Ru in P63/mmc, Cu-Cl pair (Cu on Ru's site and Cl off-centre on a vacant Ru site), 96-site supercell, 3.68 Å apart, on lattice sites 4.27 Å apart, sharing 3 host neighbours, Cl beside 3 Ru
functional: PBEsol on rescaled r²SCAN geometries
remark: the same calculation in r2SCAN missed its lab check on indium's pairs in Cu and Ag; may include binding to the vacancy beside Cl
pair binding energy (positive when binding is favorable): -0.060 eV

Mo in Im-3m, complex of an interstitial C atom and a substitutional P_Mo defect, 108-site supercell, 1.76 Å apart, sharing no host neighbours, C beside 5 Mo
functional: r2SCAN
remark: not checked against measurements; the interaction reaches far, so further shells and periodic images may matter
pair binding energy (positive when binding is favorable): 0.909 eV

Al in Fm-3m, substitutional-interstitial Ti-B pair (Ti on the Al site), 108-site supercell, 3.18 Å apart, sharing 3 host neighbours, B beside 6 Al
functional: RPBE on rescaled r²SCAN geometries
remark: not checked against measurements; the interaction reaches far, so further shells and periodic images may matter
pair binding energy (positive when binding is favorable): -0.206 eV

Cu in Fm-3m, Mg-Mg pair (Mg on Cu's site), 108-site supercell
functional: RPBE on rescaled r²SCAN geometries
remark: the same calculation in r2SCAN missed its lab check on indium's pairs in Cu and Ag
E_b of the most stable configuration found (E_b > 0 for attraction): 0.027 eV

single In adatom on free-standing pristine graphene under 4% biaxial tensile strain
functional: r²SCAN+rVV10
remark: this method missed its lab check
binding energy at the most stable site, relative to the free atom (positive = bound): 1.30 eV
E_TS (through-sheet penetration, free atom = 0): 9.15 eV
E_f at the lowest-energy site (μ_In = bulk In): 1.34 eV
transition-state energy for passing through the sheet, relative to bulk In: 11.79 eV

Rh in Fm-3m, H_i-O_i defect pair, 108-site supercell, 3.26 Å apart, sharing 1 host neighbour, H beside 6 Rh, O beside 4 Rh
functional: PBEsol on rescaled r²SCAN geometries
remark: not checked against measurements
pair binding energy (positive when binding is favorable): -0.041 eV

1T-PtS2 monolayer, free-standing, with one top-side S point vacancy and one Pb atom
functional: HSE06+rVV10 on r²SCAN+rVV10 geometries
remark: the same calculation in r2SCAN+rVV10 missed its lab check
binding energy at the most stable site, relative to the free atom (positive = bound): 3.91 eV
relative energy of the deepest site (zero: adatom on pristine sheet): -2.36 eV

RuAl in Pm-3m, pair of nitrogen interstitials, CsCl type structure, 108-site supercell
functional: PBEsol on rescaled r²SCAN geometries
remark: not checked against measurements
E_b of the most stable configuration found (E_b > 0 for attraction): -0.047 eV